Computed values

LiMgGeSe<sub>3</sub> [P-31m, trigonal] / HSEsol / heat of formation -1.0 eV/atom
HP2O2F3 [P-1] / r2SCAN+D4 / volume per atom 15 Å³/atom
TlRh2SbO6 [R-3] / r2SCAN+rVV10 / heat of formation -1.2 eV/atom
Gd<sub>2</sub>Cu<sub>9</sub>Al<sub>8</sub> [R-3m, rhombohedral] / r2SCAN / maximum on-site magnetic moment 7.14 μB / magnetization 0.00 T / magnitude of the spin polarization at the Fermi level 0.0 % / E(lowest non-FM order) − E(FM) -5 meV per magnetic atom
SiH<sub>2</sub>BrF [Cmc2<sub>1</sub>, orthorhombic] / rev-vdW-DF2 / net magnetic moment μ 0.0 μB per atom
Cs3LiCd2Sn2 [C2/m] / r2SCAN / volume per atom 42 Å³/atom
La<sub>2</sub>IrO<sub>6</sub> [P-3, trigonal] / r2SCAN / maximum on-site magnetic moment 1.07 μB / magnetization 0.00 T
NbCo [Pm-3m, cubic] / r2SCAN / net magnetic moment μ 0.9 μB per atom